PBEsol on HSE06 geometries predicts that a complex of a substitutional sulfur impurity and interstitial chlorine in Si (charge 0, spin 1/2, about Cs symmetry, nucleus: Cl with 1 Si at 2.09 Å, part of the defect, 2.76 Å from the atom with the most spin) (remark: the isotropic part lacks core polarization; in a test radical the isotropic part was over 25% off the all-electron value) has an a_iso(³⁵Cl) of 60.4 MHz and an A_aniso(³⁵Cl) (A∥ = A_iso + 2A_aniso) of -0.82 MHz.

PBEsol on HSE06 geometries gives substitutional chlorine on the oxygen site in monoclinic ZrO2 (charge +2, spin 1/2, on the O site with 3 Zr at a mean 2.09 Å, about C1 symmetry, nucleus: Cl with 2 O at 2.40 to 2.60 Å and 4 Zr at 2.45 to 2.95 Å, part of the defect, 2.4 Å from the atom with the most spin) (remark: this charge is never the stable one; the isotropic part lacks core polarization; in a test radical the isotropic part was over 25% off the all-electron value) an a_iso(³⁵Cl) of 32.1 MHz and an A_aniso(³⁵Cl) (A∥ = A_iso + 2A_aniso) of 36.2 MHz.

r²SCAN on HSE06 geometries gives a substitutional chlorine impurity in cubic diamond (C) (charge +2, spin 1/2, about C3v symmetry, nucleus: Cl with 4 C at 1.73 to 2.05 Å, part of the defect, 2.05 Å from the atom with the most spin) (remark: the isotropic part lacks core polarization; in a test radical the isotropic part was over 25% off the all-electron value) an a_iso(³⁵Cl) of 77.7 MHz and an A_aniso(³⁵Cl) (A∥ = A_iso + 2A_aniso) of 27.0 MHz.

DD-PBE0 on HSE06 geometries gives a complex of substitutional chlorine on the carbon site and a carbon-site vacancy in 4H-SiC (4H polytype, charge +2, spin 1/2, on the quasi-cubic site of C and the quasi-cubic site of C, about C1 symmetry, nucleus: Cl with 3 Si at 2.23 to 2.29 Å, part of the defect, 3.59 Å from the atom with the most spin) (remark: the isotropic part lacks core polarization) an a_iso(³⁵Cl) of -6.47 MHz and an A_aniso(³⁵Cl) (A∥ = A_iso + 2A_aniso) of -0.40 MHz.

r²SCAN on HSE06 geometries gives a complex of substitutional chlorine on the oxygen site and an aluminum-site vacancy in alpha-Al2O3 (charge +1, spin 1/2, about C1 symmetry, nucleus: Cl with 1 O at 1.67 Å and 2 Al at 2.55 to 2.57 Å, part of the defect, 2.26 Å from the atom with the most spin) (remark: the ground state is unsure; the isotropic part lacks core polarization; in a test radical the isotropic part was over 25% off the all-electron value) an a_iso(³⁵Cl) of 92.6 MHz and an A_aniso(³⁵Cl) (A∥ = A_iso + 2A_aniso) of 39.4 MHz.

PBEsol on HSE06 geometries gives Cl on As's site in zinc-blende GaAs (F-43m) (charge +1, spin 1/2, about C3v symmetry, nucleus: Cl with 3 Ga at 2.58 to 2.60 Å, part of the defect, 3.04 Å from the atom with the most spin) (remark: this charge is never the stable one; the isotropic part lacks core polarization; in a test radical the isotropic part was over 25% off the all-electron value) an a_iso(³⁵Cl) of 135 MHz and an A_aniso(³⁵Cl) (A∥ = A_iso + 2A_aniso) of 4.80 MHz.